{"compound": "La2SrIn", "space_group": "P4/mmm, No. 123", "method": "r2SCAN+SOC", "remark": "doubtful", "electronic density of states near the Fermi level (within about 0.2 eV) [states/eV per atom]": 1.391}
{"compound": "Ru2AgCu3", "space_group": "Amm2, No. 38", "system": "under an applied pressure of 3 GPa", "method": "DFT (r2SCAN)", "lowest ω_opt(Γ) (< 0 if imaginary) [1/cm]": 57.73}
{"compound": "Cu3GeN", "space_group": "Pm-3m, No. 221", "method": "DFT (r2SCAN)", "V/N [Å^3/atom]": 12.4}
{"compound": "β-AuSe", "system": "uniaxial strain ∥ [001]: +0.5%", "method": "rVV10", "electronic density of states near the Fermi level (within about 0.2 eV) [states/eV per atom]": 0.130, "E(ε) − E(0) [meV per atom]": 0.065, "uniaxial stress (tension positive) [GPa]": 0.134}